DFT results

Crystal  Space group  Functional  Remark  net magnetization [μ_B/atom]
Ag1 Ca7 O16 V8  C2  r2SCAN meta-GGA  the magnetic order is undecided  0.03
C  Immm  r2SCAN+rVV10  -  0.00
As16 Ba12 Mo1 Na15  Cm  r2SCAN+rVV10  the magnetic order is undecided  0.05
SrGa  R-3m  r2SCAN+rVV10  -  0.00
Bi1 Sc2 Te1  P6_3/mmc  r2SCAN meta-GGA  -  0.00
Sc2GeS4  Pnma  r2SCAN meta-GGA  -  0.00
I1 K3 Se1  Pnma  r2SCAN+rVV10  -  0.00
Ir1 P2  P2_1/c  r2SCAN+rVV10  -  0.00
Ba11 Lu1 O16 Sr4  I4/mmm  r2SCAN0  -  0.00
La3PtCl3  I4132  r2SCAN+rVV10  -  0.00
Pb15 S48 V1  P1  r2SCAN+rVV10  -  0.00
F6 Ge1 Hg3 O2  P-3m1  HSE06+D3  -  0.00